Simulation summary

Task: estimate the r²SCAN result for rhombohedral Au15Ca2Sb2 [R-3m, #166].
Answer: ε2^inter(3 eV) 8.8 and ε2^inter(5 eV) 5.3

Task: estimate the r²SCAN result for YAl2 [Fd-3m].
Answer: ε2^inter(0.5 eV) 46, ε2^inter(0.75 eV) 31, ε2^inter(1 eV) 25, ε2^inter(1.25 eV) 26, ε2^inter(1.5 eV) 29 and ε2^inter(2 eV) 38

Q: What does r²SCAN give for cubic RuMoTaTi [F-43m, #216]?
A: The ε2^inter(0.5 eV) is 34, the ε2^inter(0.75 eV) is 44, the ε2^inter(1 eV) is 38, the ε2^inter(1.25 eV) is 18, the ε2^inter(1.5 eV) is 24 and the ε2^inter(2 eV) is 40.

Q: What does r²SCAN give for monoclinic RuYGe2 [P21/m, #11]?
A: The ε2^inter(0.5 eV) is 33, the ε2^inter(0.75 eV) is 28, the ε2^inter(1 eV) is 22, the ε2^inter(1.25 eV) is 22, the ε2^inter(1.5 eV) is 21 and the ε2^inter(2 eV) is 16.

Task: estimate the r²SCAN result for tetragonal WSc2Si2 [P4/mbm, #127].
Answer: ε2^inter(0.5 eV) 44, ε2^inter(0.75 eV) 43, ε2^inter(1 eV) 28, ε2^inter(1.25 eV) 21, ε2^inter(1.5 eV) 17 and ε2^inter(2 eV) 17

Q: What does r²SCAN give for SnP3 [R-3m]?
A: The ε2^inter(0.5 eV) is 6.7, the ε2^inter(0.75 eV) is 9.7, the ε2^inter(1 eV) is 16, the ε2^inter(1.25 eV) is 19, the ε2^inter(1.5 eV) is 11 and the ε2^inter(2 eV) is 11.

Q: What does r²SCAN give for tetragonal In4La5Ba [P4/mmm, #123]?
A: The ε2^inter(3 eV) is 9.2 and the ε2^inter(5 eV) is 4.8.

Task: estimate the r²SCAN result for tetragonal Ni3Sc2Ca [P4/mmm, #123].
Answer: ε2^inter(0.5 eV) 47, ε2^inter(0.75 eV) 34, ε2^inter(1 eV) 26, ε2^inter(1.25 eV) 15, ε2^inter(1.5 eV) 9.4 and ε2^inter(2 eV) 8.2

Task: estimate the r²SCAN result for Ca3MgCu3 [Cmcm].
Answer: ε2^inter(3 eV) 3.8 and ε2^inter(5 eV) 2.8

Q: What does r²SCAN give for tetragonal InAu5Cu2 [I4/mmm, #139]?
A: The ε2^inter(3 eV) is 8.8 and the ε2^inter(5 eV) is 5.0.

Task: estimate the r²SCAN result for Ho2Pt [Pnma].
Answer: ε2^inter(0.5 eV) 70, ε2^inter(0.75 eV) 40, ε2^inter(1 eV) 21, ε2^inter(1.25 eV) 14, ε2^inter(1.5 eV) 14 and ε2^inter(2 eV) 18

Task: estimate the r²SCAN result for ScPd2Cu [Fm-3m].
Answer: ε2^inter(0.5 eV) 44, ε2^inter(0.75 eV) 23, ε2^inter(1 eV) 16, ε2^inter(1.25 eV) 11, ε2^inter(1.5 eV) 8.2 and ε2^inter(2 eV) 12

Task: estimate the r²SCAN result for tetragonal ZnCuHfSc [P4mm, #99].
Answer: ε2^inter(3 eV) 11 and ε2^inter(5 eV) 9.5

Q: What does r²SCAN give for tetragonal Ir2TaHfLa [I-4m2, #119]?
A: The ε2^inter(0.5 eV) is 33, the ε2^inter(0.75 eV) is 28, the ε2^inter(1 eV) is 23, the ε2^inter(1.25 eV) is 22, the ε2^inter(1.5 eV) is 21 and the ε2^inter(2 eV) is 21.

Q: What does r²SCAN give for tetragonal PtNbHf2 [P4/mmm, #123]?
A: The ε2^inter(3 eV) is 11 and the ε2^inter(5 eV) is 13.

Q: What does r²SCAN give for rock-salt ZrN [Fm-3m]?
A: The ε2^inter(3 eV) is 0.55 and the ε2^inter(5 eV) is 4.0.

Task: estimate the r²SCAN result for tetragonal PtV8 [I4/mmm, #139].
Answer: ε2^inter(0.5 eV) 103, ε2^inter(0.75 eV) 66, ε2^inter(1 eV) 50, ε2^inter(1.25 eV) 42, ε2^inter(1.5 eV) 33 and ε2^inter(2 eV) 24

Task: estimate the r²SCAN result for AgAuTeS3 [P21/m].
Answer: ε2^inter(3 eV) 12 and ε2^inter(5 eV) 6.2

Q: What does r²SCAN give for orthorhombic SnInLaCa [Pmmm, #47]?
A: The ε2^inter(0.5 eV) is 73, the ε2^inter(0.75 eV) is 31, the ε2^inter(1 eV) is 20, the ε2^inter(1.25 eV) is 21, the ε2^inter(1.5 eV) is 19 and the ε2^inter(2 eV) is 17.

Task: estimate the r²SCAN result for tetragonal Pd2NiHf [P4/mmm, #123].
Answer: ε2^inter(3 eV) 25 and ε2^inter(5 eV) 9.0

Q: What does r²SCAN give for Mg8NiZn2 [C2/m]?
A: The ε2^inter(0.5 eV) is 94, the ε2^inter(0.75 eV) is 39, the ε2^inter(1 eV) is 29, the ε2^inter(1.25 eV) is 42, the ε2^inter(1.5 eV) is 46 and the ε2^inter(2 eV) is 23.

Q: What does r²SCAN give for tetragonal PbRu4Sc5 [P4/mmm, #123]?
A: The ε2^inter(0.5 eV) is 98, the ε2^inter(0.75 eV) is 52, the ε2^inter(1 eV) is 33, the ε2^inter(1.25 eV) is 20, the ε2^inter(1.5 eV) is 16 and the ε2^inter(2 eV) is 16.

Task: estimate the r²SCAN result for monoclinic Ag2CuLa8 [C2/m, #12].
Answer: ε2^inter(3 eV) 8.1 and ε2^inter(5 eV) 4.0

Task: estimate the r²SCAN result for hexagonal AlNiY [P-62m, #189].
Answer: ε2^inter(3 eV) 13 and ε2^inter(5 eV) 6.7

Q: What does r²SCAN give for tetragonal In2Rh2Ca [P4/mbm, #127]?
A: The ε2^inter(3 eV) is 12 and the ε2^inter(5 eV) is 9.4.

Q: What does r²SCAN give for monoclinic Ru2Mg3Y2 [C2/m, #12]?
A: The ε2^inter(3 eV) is 13 and the ε2^inter(5 eV) is 5.7.

Task: estimate the r²SCAN result for hexagonal Zn3Ag2Gd [P6/mmm, #191].
Answer: ε2^inter(0.5 eV) 104, ε2^inter(0.75 eV) 52, ε2^inter(1 eV) 26, ε2^inter(1.25 eV) 18, ε2^inter(1.5 eV) 19 and ε2^inter(2 eV) 11

Q: What does r2SCAN+rVV10 give for orthorhombic Ag2AsSe2S [Cmc21, #36]?
A: The ε2^inter(0.5 eV) is 5.2, the ε2^inter(0.75 eV) is 5.9, the ε2^inter(1 eV) is 7.2, the ε2^inter(1.25 eV) is 7.2, the ε2^inter(1.5 eV) is 4.2 and the ε2^inter(2 eV) is 1.6.

Task: estimate the r²SCAN result for tetragonal Pt4ScSr2Ge3 [P-4m2, #115].
Answer: ε2^inter(3 eV) 12 and ε2^inter(5 eV) 6.7

Q: What does r²SCAN give for orthorhombic In4Ni4La3 [Immm, #71]?
A: The ε2^inter(0.5 eV) is 75, the ε2^inter(0.75 eV) is 39, the ε2^inter(1 eV) is 33, the ε2^inter(1.25 eV) is 32, the ε2^inter(1.5 eV) is 25 and the ε2^inter(2 eV) is 23.

Q: What does r²SCAN give for tetragonal Ga3Pd4NiSr2 [P-4m2, #115]?
A: The ε2^inter(0.5 eV) is 86, the ε2^inter(0.75 eV) is 46, the ε2^inter(1 eV) is 32, the ε2^inter(1.25 eV) is 25, the ε2^inter(1.5 eV) is 21 and the ε2^inter(2 eV) is 13.

Task: estimate the r²SCAN result for orthorhombic IrYSi [Pnma, #62].
Answer: ε2^inter(3 eV) 13 and ε2^inter(5 eV) 8.4